First-principles data

K2RbNaOI2 (space group I4mm, tetragonal)
functional: rSCAN
volume: 34 Å³/atom

CuTl2SbS4 (space group I-42m, tetragonal)
functional: MS-B86bl
volume: 29 Å³/atom

beta-As2Te3 (space group R-3m), -4.5% uniaxial strain along [0001]
functional: LDA
lowest optical phonon at the zone centre (negative if imaginary): 40.29 cm⁻¹

ordered GeS0.5SeTe0.5 (space group P3m1, trigonal)
functional: optB86b-vdW
formation energy: -0.1 eV/atom

NaHg2GaS4 (space group I-42m)
functional: PET-OMat-S (machine-learned potential)
elastic constant C44: 21.42 GPa
Poisson's ratio (Hill average): 0.366
longitudinal speed of sound in a polycrystal: 3.458 km/s
transverse speed of sound in a polycrystal: 1.588 km/s
elastic Debye temperature: 181.2 K

Y3SnC (space group Pm-3m, cubic)
functional: r²SCAN-L
volume: 23 Å³/atom

AgCaSCl (space group R-3m, rhombohedral)
functional: r²SCAN+D4
hole mass (harmonic mean over directions): 1.034 m_e

Ru3Nb (space group Pmm2, orthorhombic)
functional: HSE06
density of states within about 0.2 eV of the Fermi level: 0.796 states/eV per atom
mean Fermi velocity: 4.483 10⁵ m/s

Au2In (space group I4/mmm)
functional: AM05
lowest optical phonon at the zone centre (negative if imaginary): 83.43 cm⁻¹

Ca2Sr3BaS6 (space group Cm, monoclinic)
functional: r2SCAN
hole mass (harmonic mean over directions): 0.567 m_e
highest zone-centre vibration of the computed cell: 289.1 cm⁻¹
energy of mixing from Ba2CaS3 and Sr2CaS3 in the P-3m1 structure: 8.021 meV/atom

MoSrF6 (space group C2/m, monoclinic), (100)-plane biaxial strain: +1.5%
functional: PBEsol
volume: 14 Å³/atom

ordered Hg0.5Zn0.5Se (space group Cm, monoclinic), at 2 gigapascals
functional: PBEsol
lowest optical phonon at the zone centre (negative if imaginary): 18.05 cm⁻¹

AlSiSe (space group R-3m, rhombohedral)
functional: HSEsol
computed smallest direct gap: 2.210 eV

GaCoMg (space group I4mm, tetragonal)
functional: PBEsol
density of states within about 0.2 eV of the Fermi level: 0.495 states/eV per atom
mean Fermi velocity: 3.980 10⁵ m/s
spin polarisation near the Fermi level: 23.38 %
shear modulus (Hill average): 56.49 GPa
Young's modulus (Hill average): 139.9 GPa
elastic constant C11: 148.6 GPa

chalcopyrite zinc tin nitride, at 2.5 gigapascals
functional: HSE06
lowest optical phonon at the zone centre (negative if imaginary): 147.0 cm⁻¹

TiWTa (space group Amm2, orthorhombic), constrained to the TaWMo lattice
functional: r2SCAN
mean distance to the nearest neighbour: 2.741 Å
mean distance from the Ti site to its 8 nearest neighbours: 2.792 Å

ScNa2CsP2O8 (space group P-3m1, trigonal)
functional: r²SCAN+D3(BJ)-ATM
electron effective mass: 1.13 m_e

Ti3Sr4O10 (space group I4/mmm, tetragonal), (001)-plane biaxial strain: -1%
functional: r2SCAN
remark: without LO-TO splitting
highest zone-center phonon: 725 cm-1

ZnRuTi2 (space group P4/mmm, tetragonal)
functional: PBEsol
elastic constant C13: 128.5 GPa
elastic constant C33: 202.7 GPa
elastic constant C44: 85.92 GPa
Drude plasma energy (mean over directions): 3.139 eV
Drude plasma energy (in the basal plane): 3.045 eV
Drude plasma energy (along c): 3.318 eV

ZnC4H4Se2S2 (space group C2, monoclinic)
functional: PBEsol
shear modulus (Hill average): 8.63 GPa
Young's modulus (Hill average): 22.08 GPa
highest zone-centre vibration of the computed cell: 2944 cm⁻¹
energy of mixing from ZnC4H4S4 and ZnC4H4Se4 in the C2 structure: 3.224 meV/atom
Poisson's ratio (Hill average): 0.279
longitudinal speed of sound in a polycrystal: 3.353 km/s

Al2ScB2N5 (space group Imm2, orthorhombic)
functional: PET-OMat-S (machine-learned potential)
formation energy: -1.0 eV/atom

TiSiSb (space group P4/nmm, tetragonal)
functional: PBEsol
remark: without LO-TO splitting
highest zone-center phonon: 331 cm-1

sodium aurate (NaAuO2) (space group C2/m, monoclinic)
functional: optB86b-vdW
volume: 13 Å³/atom

zinc-blende SiGe (space group F-43m), +1% uniaxial strain along [110]
functional: MS0
energy relative to the unstrained cell: 0.943 meV/atom
uniaxial stress, positive in tension: 1.530 GPa